Calculated properties

At the r2SCAN meta-GGA level, Hf4Ir7Ga6 [Im-3m, no. 229] shows a N(E_F) including spin-orbit coupling of 0.65 per eV per atom.
At the r2SCAN+rVV10 level, Cs2Cu2ThSe4 [C2/m, no. 12] shows an electron DOS mass m_de of 1.1 m_e, a 300 K effective density of conduction-band states N_C of 2.9e+19 cm⁻³, a gap to the next-higher conduction band of 0.95 eV, a hole effective mass m_p* of 1.1 m_e, a density of states effective mass of holes of 2.9 m_e and an effective density of states in the valence band at 300 K of 1.3e+20 cm⁻³.
According to r2SCAN meta-GGA, Sr2MgIn3 [Cm, no. 8] has a stiffness matrix element C44 of 30.3 GPa, a stiffness matrix element C55 of 23.9 GPa, a stiffness matrix element C66 of 27.3 GPa, a stiffness matrix element C15 of -0.3 GPa, a stiffness matrix element C25 of 5.9 GPa and a stiffness matrix element C35 of 0.0 GPa.
According to r2SCAN meta-GGA, Ti2FeSb [P21/m] has a Ti 3d contribution to N(E_F) in states per eV per Ti atom of 0.72, a Fe 3d contribution to N(E_F) in states per eV per Fe atom of 0.40, a Sb 5s contribution to N(E_F) in states per eV per Sb atom of 0.007 and a Sb 5p contribution to N(E_F) in states per eV per Sb atom of 0.074.
According to r2SCAN meta-GGA, SrPd3Te [I4mm, no. 107] has a minimum palladium–tellurium bond distance d_min of 2.55 Å and a minimum strontium–palladium bond distance d_min of 3.31 Å.
According to r2SCAN meta-GGA, MoMn4Al [F-43m, no. 216] has a colour parameter L* of 81, a CIE 1976 a* coordinate of -1, a colour coordinate b* of 2 and a CIE 1976 a,b chroma of 3.
At the r2SCAN meta-GGA level, Sc2CoAgGa4 [Amm2, no. 38] shows a number of 4s electrons per gallium atom in filled states of 1.1, a centroid of the occupied Ga 4s PDOS (E_F = 0) of -6.81 eV, a number of 4p electrons per gallium atom in filled states of 2.4 and a centroid of the occupied Ga 4p PDOS (E_F = 0) of -3.20 eV.
At the r2SCAN meta-GGA level, Ca2Pd4AlSn3 [P-4m2, no. 115] shows a real dielectric function ε_1(633 nm) of -8.5 and an imaginary dielectric function ε_2(633 nm) of 11.
At the r2SCAN meta-GGA level, SrV3O9 [C2221, no. 20] shows an enthalpy of formation of -2.49 eV per atom.
At the r2SCAN meta-GGA level, Pt(PO4)(OH) [P-1, no. 2] shows an enthalpy of formation of -1.44 eV per atom.
At the r2SCAN+rVV10 level, BaZrZnAs3 [P21/m, no. 11] shows a colour parameter L* of 65, a CIE 1976 a* coordinate of 4, a colour coordinate b* of 4 and a CIE 1976 a,b chroma of 6.
At the r2SCAN+rVV10 level, Ba2Ag4Bi3Sb [P-4m2, no. 115] shows a N(E_F) including spin-orbit coupling of 0.33 per eV per atom.
At the r2SCAN meta-GGA level, Mg2HfTi [R3m, no. 160] shows an ω_p of 3.05 eV, an RMS Fermi velocity of 3.92 ×10⁵ m/s, a λ × ρ_0 of 21.6 ×10⁻¹⁶ Ω m², a lowest free-carrier plasma energy of 1.90 eV, a largest principal value of ω_p of 3.49 eV and a product of bulk resistivity and mean free path (ρ_0λ) along the optimal axis of 16.7 ×10⁻¹⁶ Ω m².
At the r2SCAN meta-GGA level, Ca5Ag3 [I4/mcm, no. 140] shows a modulus of elasticity in shear of 13.2 GPa, an elastic modulus (E) of 34.9 GPa, a Poisson's coefficient ν of 0.32, a ρ of 3.68 g/cc, an inverse volume compressibility of 31.8 GPa and an A_U of 0.34.
According to r2SCAN meta-GGA, 99Ru Mössbauer spectroscopy of YRuCu [Cmcm, no. 63] has a ruthenium isomer shift referenced to metallic ruthenium of 0.01 mm/s, an eQV_zz(Ru) of -0.55 mm/s, a V_zz(Ru) of -7.15 ×10²¹ V/m² and an electric field gradient asymmetry η at the ruthenium nucleus of 0.74.
According to r2SCAN+rVV10 shifted to the HSE06 gap, C7H8N2 [I-4, no. 82] has a direct absorption edge (α = 1 μm⁻¹) of 4.64 eV, a computed onset energy in excess of the band gap E_g of 0.02 eV, a direct absorption edge (α = 10 μm⁻¹) of 4.69 eV, an α_direct at λ = 589 nm of 0.00 per μm and an ideal PCE at 0.5 μm absorber thickness (direct transitions only) of 0.0 %.
At the r2SCAN meta-GGA level, TiSe [P-6m2] shows a colour parameter L* of 75, a CIE 1976 a* coordinate of -3, a colour coordinate b* of 5 and a CIE 1976 a,b chroma of 6.
At the r2SCAN meta-GGA level, Y2AgZnAs2O2 [P-4m2, no. 115] shows an imaginary dielectric function ε_2 (interband only) at 3 eV of 1.7 and an imaginary dielectric function ε_2 (interband only) at 5 eV of 11.
According to r2SCAN meta-GGA, Na2CeAg2S4 [C2/m] has an E_above_hull of 31 meV/atom, an E_coh per atom of 3.84 eV per atom and a ρ of 4.36 g/cc.
According to r2SCAN meta-GGA, PbBiO2Cl [Cmcm] has a V_zz(Pb) of -11.2 ×10²¹ V/m², an electric field gradient asymmetry η at the lead nucleus of 0.34, a V_zz(Bi) of -35.3 ×10²¹ V/m², an electric field gradient asymmetry η at the bismuth nucleus of 0.22, a magnitude of C_Q(Bi) of 360 MHz and a highest Bi NQR frequency of 59.8 MHz.
At the r2SCAN meta-GGA level, Rh3Pd2 [R-3m, no. 166] shows a bulk modulus B of 237 GPa.
According to r2SCAN+rVV10, K3NpSe4 [P2/c] has a number of 3p electrons per potassium atom in filled states of 6.0, a centroid of the occupied K 3p PDOS (E_VBM = 0) of -13.04 eV, a number of 6d electrons per neptunium atom in filled states of 2.5, a number of 5f electrons per neptunium atom in filled states of 3.9, a centroid of the occupied Np 5f PDOS (E_VBM = 0) of -0.90 eV and a number of 4p electrons per selenium atom in filled states of 4.7.
According to r2SCAN meta-GGA, Ca2Ga5Al3 [P-4m2, no. 115] has a colour parameter L* of 83, a CIE 1976 a* coordinate of 1, a colour coordinate b* of -2 and a CIE 1976 a,b chroma of 3.
According to r2SCAN meta-GGA, YCuPH [P4/nmm, no. 129] has a density of electronic states at ε_F of 0.031 per eV per atom.
At the r2SCAN+U level, BaLaCoO4 [Cm] shows a real dielectric function ε_1(633 nm) of 3.4 and an imaginary dielectric function ε_2(633 nm) of 2.0.
At the r2SCAN+U level, MgCdMnCl6 [P42nm, no. 102] shows a paramagnetic Curie–Weiss temperature of -5.2 K.
At the r2SCAN meta-GGA level, La2MnPt3Si4 [P-4m2, no. 115] shows a La 5d contribution to N(E_F) in states per eV per La atom of 0.46, a La 4f contribution to N(E_F) in states per eV per La atom of 0.085, a Mn 3d contribution to N(E_F) in states per eV per Mn atom of 0.51, a Pt 5d contribution to N(E_F) in states per eV per Pt atom of 0.20 and a Si 3p contribution to N(E_F) in states per eV per Si atom of 0.29.
According to r2SCAN+rVV10, Sr4PdBi2Sb2 [C2/m, no. 12] has a minimum palladium–antimony bond distance d_min of 2.66 Å, a minimum strontium–palladium bond distance d_min of 3.00 Å and a minimum Bi–Bi interatomic distance of 3.19 Å.
At the HSE06 hybrid DFT level, Li3Dy2ErSe6 [C2/m, no. 12] (remark: 4f levels left out) shows a computed energy gap of 2.37 eV.
According to r2SCAN meta-GGA, CrMn2Co [Fm-3m, no. 225] has a number of 3d electrons per chromium atom in filled states of 5.0, a centroid of the occupied Cr 3d PDOS (E_F = 0) of -2.93 eV, a number of 3d electrons per manganese atom in filled states of 5.7, a centroid of the occupied Mn 3d PDOS (E_F = 0) of -2.84 eV, a number of 3d electrons per cobalt atom in filled states of 7.9 and a centroid of the occupied Co 3d PDOS (E_F = 0) of -2.16 eV.
At the r2SCAN+U level, Mn5OF11 [P1, no. 1] shows an oxygen site moment of -0.11 Bohr magnetons.
According to r2SCAN+U, steedeite (NaMn2H2Si3BO11) has a magnitude of C_Q(B) of 0.131 MHz and a highest B NQR frequency of 0.067 MHz.